DFT results

| Crystal | Symmetry | System | Theory | Formation energy [eV] |
|---|---|---|---|---|
| Al<sub>3</sub>In<sub>2</sub>AsSb<sub>4</sub> | Cm | neutral Sb-on-Al antisite (Sb<sub>Al</sub>) (site 2 of 3), 30-atom supercell, elemental reference states | DFT-PBE | 1.57 |